First-principles data

Formula; System; Functional; Remark; E_seg relative to the same defect in bulk TiSi₂ (negative = bound) [eV]
diffusion of the interstitial C along the (113) twin boundary in C54 TiSi₂; axes labelled shortest to longest as a, b, c; r²SCAN; not checked against measurements; -1.82